Calculated properties

Calculations on an O atom (of a hydroxyl; neighbours Zn at 1.99 Å (which has 3 O), In at 2.17 Å (6 O), In at 2.30 Å (6 O); H at 1.025 Å; 1.03 Å from the defect) at interstitial H (charge -1; as a hydroxyl; nearest metals Zn at 2.3 Å, Zn at 2.5 Å, In at 2.6 Å, In at 2.6 Å and In at 2.8 Å) in In-Zn-O in the amorphous phase (In:Zn at. ratio 1:2) with LAK on r2SCAN geometries (remark: such values missed their lab check; a learned potential made the glass; it may ionize in a larger cell; metals trap two of the electrons, and in HSE06 such forms are almost never as stable as charge +1; includes a lasting rearrangement of the glass) yield an oxygen-17 quadrupolar coupling C_Q of -3.26 MHz and a quadrupolar asymmetry of 0.24.

With HSE06, we obtain for interstitial C near the interface of amorphous Al2O3 on amorphous InGaZn4O7 (5.7 Å into the amorphous InGaZn4O7 from interface 2, bonded to 3 O at charge +4, bonded to 1 In + 2 O at charge +2) (remark: one site in one model; its depth differs with its charge; this method missed its lab check) a Fermi contact term of the C-13 hyperfine interaction on the highest-spin-density atom, charge state +3 of 544.3 MHz.

With r²SCAN, we obtain for an O atom (bonded to 4 In; 2.71 Å from the defect) at interstitial H (charge -1; as a hydroxyl; nearest metals In at 2.1 Å, In at 2.4 Å, In at 2.4 Å, In at 2.7 Å and In at 2.8 Å) in In-Ga-O in the amorphous phase (In:Ga at. ratio 2:1) (remark: not checked against measurements; a learned potential made the glass; the structure isn't a minimum in HSE06; it may ionize in a larger cell; metals trap two of the electrons, and in HSE06 such forms are almost never as stable as charge +1; without the cell's charged background, about 0.2 eV higher per unit of positive charge; with the core hole its sign may differ) an initial-state contribution to the O 1s binding energy shift from the average over O atoms in the defect-free film of -0.37 eV and an initial-state O 1s core-level binding energy shift relative to the same atom in the defect-free structure of -0.13 eV.

With r2SCAN+rVV10 on r2SCAN geometries, we obtain for the recoil ejection of HfF from the surface of hydroxylated monoclinic HfO2(001), with 7.6 bridging OH per nm², then modified (added HF: 0.9 per nm²) (kick along the outward normal to the group HfF as a whole, which has 6 Hf-O bonds to the surface and whose Hf lies 1.90 Å below the highest atom, 1.06 nm² cell at 0 K) (remark: not checked against measurements) an unrelaxed removal energy of neutral HfF (all atoms fixed) of 21.08 eV.

With HSE06, we obtain for a V_O–N complex (2 N in place of 2 O next to the vacancy) near the a-SiO2/a-InGaZnO4 interface in model 2 (6.6 Å into the amorphous InGaZnO4 from interface 1) (remark: one site in one model; involves a charge at which two N have bonded as N2 or its anion; this method missed its lab check) an isotropic HFCC (14N) of the atom with the largest spin population, charge state +4 of 26.5 MHz.

With r²SCAN, we obtain for a Zn atom (bonded to 3 O and 1 H; to 4 O without the defect; 1.67 Å from the defect) at an O vacancy holding one H (charge +1; as H on metal; the missing O was bonded to 2 Ga and 1 Zn; nearest metals Ga at 1.5 Å, Ga at 2.1 Å, Zn at 2.3 Å, Ga at 3.3 Å and Ga at 3.4 Å) in Ga-Zn-O in the amorphous phase (Ga:Zn at. ratio 1:1) (remark: such values missed their lab check; a learned potential made the glass) a ⁶⁷Zn NQCC (C_Q) of -23.6 MHz and a quadrupolar asymmetry of 0.63.

Calculations on a Ge dangling bond (backed by three Ge) with added F (charge 0; 0.7 Å into the Ge from the interface; nearest its centre are F at 0.9 Å, Ge at 0.9 Å and Ge at 2.6 Å) in a stack of nitrided GeO2/Ge(001) with PBEsol on HSE06 geometries (remark: atoms' shifts narrowly missed their lab check; one small model of the interface) yield an initial-state Ge 2p XPS shift produced by the defect at a single atomic site 3.5 Å from its center of -0.06 eV, an initial-state N 1s XPS shift produced by the defect at a single atomic site 3.7 Å from its center of 0.06 eV, an initial-state Ge 2p XPS shift produced by the defect at a single atomic site 3.7 Å from its center of 0.01 eV, an initial-state O 1s XPS shift produced by the defect at a single atomic site 3.8 Å from its center of 0.04 eV, an initial-state Ge 2p XPS shift produced by the defect at a single atomic site 3.8 Å from its center of 0.03 eV and an initial-state O 1s XPS shift produced by the defect at a single atomic site 4.0 Å from its center of 0.01 eV.

Calculations on aqueous acid attack by H3O⁺ on cluster-modeled SiO2 (Si(OH)F2-OSiH3) with hydrolytic Si-O bond rupture (1 further explicit water, etchant at 1 mol/L, associative path) with ωB97M-V/C-PCM//B3LYP-D4 (remark: this method missed its lab check; with so few waters the separated reactants lie too high, so the etchant seems too reactive) yield a ΔG(separated reactants → reactant complex) at 25 °C of 32.5 kJ/mol, a Gibbs free energy of the first transition state (Si-O bond formation) relative to the separated reactants at 25 °C of 62.8 kJ/mol, a relative free energy ΔG of the adduct IM1 at 25 °C (separated reactants taken as zero) of 61.6 kJ/mol, a Gibbs free energy of the second transition state (H transfer) relative to the separated reactants at 25 °C of 104.3 kJ/mol, a relative Gibbs energy of the adduct INT2 (25 °C, separated reactants as zero) of 75.4 kJ/mol and a ΔG(TS3, Si–O cleavage + H transfer) vs. separated reactants at 25 °C of 79.7 kJ/mol.

With PBEsol ΔSCF on r2SCAN+rVV10 geometries, we obtain for a surface Cu atom (bonded to H and O, and to Si of the adsorbate; 0.6 Å below the adsorbate-free surface's top heavy atom) beside reacted SiH4 (split into SiH3 (on Cu and O) and H (on Cu)) on bare Cu2O(111) (coverage 0.81 per nm²) (remark: its lab check passed, but had no case like this; another termination may be more stable; the surface is metastable, as it has a lower form; includes a rearrangement of the slab; other products may be lower; less sure for a transition metal in a compound) a Cu 2p3/2 BE shift from the substrate signal of 0.69 eV.

With r2SCAN + harmonic transition-state theory, we obtain for H migration by the interstitial mechanism in Ta5N6 (P63/mcm) (no tunneling, in the fastest direction, along [001], under 1 bar of H2, as if the solution stayed dilute and no compound formed) (remark: not checked against measurements; the real crystal is probably full of vacancies, unlike this ideal one) a log10 permeability in atoms/(m·s) at 100 °C of -13.5, a log10 permeability in atoms/(m·s) at 400 °C of 1.1 and a log10 permeability in atoms/(m·s) at 800 °C of 7.9.

Calculations on one Y atom on free-standing monolayer 1H-WS2 with O in place of one S of the upper face (where it lands from above) with r2SCAN+rVV10 (remark: this method missed its lab check) yield a height relative to the layer mid-plane (negative below) of 2.61 angstrom.

Calculations on NH2-adsorbed fluorinated α-Al2O3(0001) slab with 5.1 terminal and 5.1 bridging F per nm² (coverage 0.73 per nm², intact) with r2SCAN+rVV10 yield a deformation energy of the substrate of 0.80 eV, an energy cost of distorting the adsorbate from its free geometry to its adsorbed geometry of 0.02 eV, a ΔE_int of the deformed adsorbate and slab of -2.32 eV, a nonlocal correlation contribution to the adsorption energy (dispersion) of -0.14 eV, a change in zero-point energy upon adsorption of 0.14 eV and a highest adsorbate harmonic frequency of 3529 cm^-1.

With CCSD(T)//ωB97X-D3(BJ), we obtain for the gas-phase dissociative ionization e⁻ + TaCl3(OMe) → TaCl2(OMe) + Cl⁺ + 2 e⁻ (remark: not checked against measurements) a thermodynamic energy threshold E_thr at 0 K of 17.08 eV.

With HSE06 ΔSCF on r2SCAN geometries, we obtain for an In atom (with a share of the trapped electrons; neighbours O at 2.10, 2.13, 2.21 and 2.22 Å; nearest metal Zn at 3.00 Å; 1.62 Å from the defect) at an O vacancy (charge 0; the missing O was bonded to 2 In and 2 Zn; nearest metals In at 1.6 Å, In at 1.8 Å, Zn at 2.3 Å, Zn at 2.5 Å and Zn at 3.2 Å) in amorphous In-Ga-Zn oxide (In:Ga:Zn = 3:1:1) (remark: not checked against measurements; a learned potential made the glass; includes a lasting rearrangement of the glass) a ΔBE(In 3d) relative to the In mean in the defect-free film of -0.45 eV.

With r2SCAN on HSE06 geometries, we obtain for Cl incorporated on the C sublattice adjacent to Ti incorporated on the Si sublattice in 4H-silicon carbide (#186) (4H polytype, charge +1, spin 1, on the quasi-cubic site of C and the quasi-cubic site of Si, about Cs symmetry, nucleus: Si with 4 C at 1.87 to 1.90 Å, 4.8 Å from the atom with the most spin, mean of 2 alike) (remark: the ground state is unsure) a local spin population from Voronoi analysis of 0.019 electrons.

With rev-vdW-DF2, we obtain for the reaction Ru(C6H6)(chd)* → Ru(chd)* + C6H6* on Ru(10-15) precovered with 5.9 O per nm² (1.69 nm² cell, chd: 1,3-cyclohexadiene) (remark: this method missed its lab check on clean surfaces' barriers; the layer rearranges into a higher form than its reference, and a lower one may exist; an adsorbate's ring lies on the surface, and has nearly left its metal; the search may have missed a lower arrangement of the layer) an activation barrier relative to the adsorbed reactant of 0.32 eV.

With DD-PBE0 on HSE06 geometries, we obtain for Ga incorporated on the Si sublattice adjacent to Zr incorporated on the Si sublattice in α-quartz silica (charge 0, spin 1/2, about C1 symmetry, nucleus: Si with 4 O at 1.60 to 1.62 Å, 4.18 Å from the atom with the most spin) (remark: HSE06, which gave the structure, may spread the hole too far) a local spin population from Voronoi analysis of 0.000 electrons.

Calculations on the reaction Ni(iPr-dad)2* → Ni(iPr-dad)* + iPr-dad* on Al/Ni-terminated NiAl(110) precovered with 4.9 C2H5 per nm² (1.64 nm² cell, iPr-dad: 1,4-diisopropyl-1,4-diazabutadiene) with harmonic transition-state theory on r2SCAN+rVV10//rev-vdW-DF2 (remark: the same calculation in rev-vdW-DF2 missed its lab check on clean surfaces' barriers; a lower path may have been missed; may be too fast, as any rise to the separated fragments isn't counted) yield a base-10 logarithm of the forward reaction rate constant in s⁻¹ at 200 °C of -12.6, a base-10 logarithm of the forward reaction rate constant in s⁻¹ at 300 °C of -8.0, a base-10 logarithm of the forward reaction rate constant in s⁻¹ at 400 °C of -4.8 and a base-10 logarithm of the reaction probability per incident gas molecule at 300 °C, if not blocked by the layer of -21.2.

Calculations on the reaction C2H5* → C2H4* + H* on Al-terminated Al3Ta(110) precovered with 4.3 C2H5 per nm² (1.4 nm² cell) with harmonic transition-state theory on optB88-vdW//rev-vdW-DF2 (remark: the same calculation in rev-vdW-DF2 missed its lab check on clean surfaces' barriers) yield a base-10 logarithm of the forward reaction rate constant in s⁻¹ at 200 °C of 1.1, a base-10 logarithm of the forward reaction rate constant in s⁻¹ at 300 °C of 3.1, a base-10 logarithm of the forward reaction rate constant in s⁻¹ at 400 °C of 4.5 and a base-10 logarithm of the per-site reverse rate constant in s⁻¹ at 300 °C and unit coverages of 2.8.

With DD-r2SCAN, we obtain for N incorporated on the O sublattice adjacent to a missing Ga atom in beta-gallium oxide (#12) (on the Ga site with 4 O neighbours at a mean 1.84 Å and the O site with 3 Ga neighbours at a mean 1.91 Å, net spin 1 μB at charge +3 and 0 μB at charge +2, in a metastable form at charge +2) (remark: one charge is never the lowest (negative U); the same atoms are lower as another defect; it has rearranged away from the named sites) an ε(3+/2+) − Ev of 2.58 eV and an Ec − ε(3+/2+) of 2.96 eV.

Calculations on an F atom (bonded to 3 Ta of the surface; one of 2 alike) of reacted NF3 (split into N (on Ta) and 3 × F (on Ta)) on bare Ta(110) (coverage 0.81 per nm²) with RPBE ΔSCF on r2SCAN+rVV10 geometries (remark: its lab check passed, but had no case like this; other products may be lower) yield a F 1s core-level binding energy (CLBE, Fermi-level reference, aligned to one measured peak) of 685.63 eV.

Calculations on a C atom (in C2H6Al; bonded to 3 H and Al) of the adsorbed product of the step AlHMe2 → AlMe2* + H* on uncovered (111) face of iridium (coverage 0.98 per nm²) with r2SCAN ΔSCF on r2SCAN+rVV10 geometries (remark: its lab check passed, but had no case like this; the product may have lower forms) yield a C 1s core-level binding energy (CLBE, Fermi-level reference, aligned to one measured peak) of 283.23 eV.

With r2SCAN ΔSCF on r2SCAN+rVV10 geometries, we obtain for a Cl atom (bonded to Si of the surface; one of 2 alike) of reacted Cl2 (split into 2 × Cl (on Si)) on clean β-Si3N4(0001) surface (coverage 0.67 per nm²) (remark: not checked against measurements; the surface is metastable, as it has a lower form; other products may be lower) a Cl 2p3/2 core-level shift (CLS) from Cl bonded to Cl in the free Cl2 molecule of -3.33 eV, an initial-state contribution to the Cl 2p3/2 core-level shift relative to Cl bonded to Cl in gas-phase Cl2 of -1.43 eV and a final-state contribution to the Cl 2p3/2 core-level shift relative to Cl bonded to Cl in gas-phase Cl2 of -1.90 eV.

With LAK on r2SCAN geometries, we obtain for InN (space group P63mc) doped with 2.0×10²¹ cm⁻³ Sn (6.25% of the In sublattice) (periodic array of neutral dopants, at the undoped r2SCAN lattice, no spin-orbit coupling) (remark: the same calculation in HSE06 missed its lab check) a Fermi level position with respect to the valence band edge (EF − Ev) of 2.240 eV, an increase in the optical absorption threshold energy of 2.151 eV, a conduction-electron optical mass m_opt of 0.556 m0 and a ħω_p of 2.23 eV.

Calculations on an O atom (bonded to 4 In; 2.86 Å from the defect) at an O vacancy (charge +2; the missing O was bonded to 4 In; nearest metals In at 2.2 Å, In at 2.4 Å, In at 2.7 Å, In at 2.7 Å and In at 3.3 Å) in In-Ga-O in the amorphous phase (In:Ga at. ratio 3:1) with HSE06 on r2SCAN geometries (remark: such values missed their lab check; a learned potential made the glass; includes a lasting rearrangement of the glass) yield an oxygen-17 quadrupolar coupling C_Q of 1.68 MHz.

With HSE06 ΔSCF, we obtain for an added N atom (bonded to 1 Ga at 1.93 Å, 1 Al at 1.95 Å and 2 In at 2.14 to 2.29 Å; 0.6 Å into the amorphous InGaZnO4 from the interface) at an O vacancy with 2 N in place of 2 O beside it (charge 0; 0.6 Å into the amorphous InGaZnO4 from the interface) in a stack of amorphous Al2O3 on amorphous InGaZnO4 (remark: atoms' shifts narrowly missed their lab check; one small model of the interface; includes a wider rearrangement of the stack) a N 1s core-electron binding energy (CEBE) relative to Ev of amorphous InGaZnO4, after one-point calibration to experiment of 393.72 eV.

With RPBE, we obtain for the Σ9 (221)[1-10] symmetric tilt grain boundary in fcc Cu (pulled along its normal at 0 K with the lateral lattice held, 40-site bicrystal 2.5 Å across at its narrowest with boundaries 12 Å apart, 450 eV cutoff) (remark: not checked against measurements; a rearranged structure's, as it gave way in part first, so it may depend much on the loading steps; usually a few % past an instability) an ideal tensile strength σ_max (peak normal stress) of 11.4 GPa.

Calculations on a lone In adatom at a square-microfaceted A step on Co(0001) with r2SCAN+rVV10 yield a ΔE(terrace → step foot) of -0.498 eV.

With HSE06, we obtain for vanadium (V, which isn't a vacancy) on Zr's site in monoclinic ZrO2 (P21/c) (charge +2, spin 1/2, about C1 symmetry, nucleus: O with 3 Zr at 2.05 to 2.16 Å, 2.61 Å from the atom with the most spin) (remark: a lower, rearranged state exists) a principal component of A(¹⁷O) with the smallest absolute value of 1.11 MHz, a ¹⁷O HFC principal value Aii (second largest in magnitude) of 1.46 MHz, a principal component of A(¹⁷O) with the largest absolute value of -39.7 MHz and a core contribution to the ¹⁷O Fermi contact term of 11.5 MHz.

With PBEsol, we obtain for the band of the symmetric Si-C stretch of CH3 bonded to Si (one mode per cell) at the reacting site after the step O-H* + SiMe3(NMe2) → O-SiMe3* + HNMe2 on AlN(10-10) with OH and H coadsorbed one per site on all first-layer Al and N atoms respectively (0.9 nm² cell) (remark: the product may have lower forms) a harmonic wavenumber of 633 cm^-1.

With G0W0@ωB97X-D3(BJ)//ωB97X-D3(BJ), we obtain for gaseous GaCl2(NSi2H6) (name: dichloro(disilylamido)gallium) (remark: not checked against measurements) a binding energy of occupied level 8, counted from the highest, with levels of like energy grouped of 13.0 eV, a binding energy of occupied level 9, counted from the highest, with levels of like energy grouped of 13.8 eV, a binding energy of occupied level 10, counted from the highest, with levels of like energy grouped of 14.1 eV, a binding energy of occupied level 11, counted from the highest, with levels of like energy grouped of 14.2 eV, a binding energy of occupied level 12, counted from the highest, with levels of like energy grouped of 15.9 eV and a binding energy of occupied level 13, counted from the highest, with levels of like energy grouped of 17.8 eV.

Calculations on a Ga atom (bonded to 4 O; to 5 O without the defect; 2.28 Å from the defect) at an O vacancy (charge +2; the missing O was bonded to 3 Ga and 1 Zn; nearest metals Ga at 1.9 Å, Ga at 2.3 Å, Zn at 2.5 Å, Ga at 2.8 Å and Ga at 3.0 Å) in Ga-Zn-O in the amorphous phase (Ga:Zn at. ratio 5:1) with HSE06 on r2SCAN geometries (remark: such values missed their lab check; a learned potential made the glass; includes a lasting rearrangement of the glass) yield a C_Q(⁷¹Ga) of -25.3 MHz.